Computed values

Task: estimate the DFT-HSE06 result for an N vacancy with added F near the interface of Si3N4 on the polar faces of GaN (3.9 Å into the GaN from interface 1, the Ga face, (0001), of GaN against Si3N4) (remark: one site in one model; not checked against measurements).
Answer: energy change upon passivation, with atoms supplied by or released as F2 molecules and the Fermi energy at the center of the GaN bandgap (negative when exothermic) -4.23 eV and ΔEr of passivation by HF releasing 1/2 H2 (ΔEr < 0 exothermic), EF = midgap of GaN -1.33 eV

Task: estimate the DFT-r2SCAN result for F added to a regular C-C bond near the SiO2/4H-SiC polar-face interface (model 4) (1.1 Å deep in 4H-SiC, interface 1, Si-face (0001) 4H-SiC/SiO2) (remark: one site in one model; the passivant doesn't stay bonded at the defect; its depth differs with its charge; not checked against measurements).
Answer: passivation reaction energy referenced to F2 molecules, with the Fermi level at midgap of 4H-SiC (negative = exothermic) -1.96 eV and reaction energy of passivation by HF with 1/2 H2 released (negative if exothermic), EF at mid-gap of 4H-SiC 0.86 eV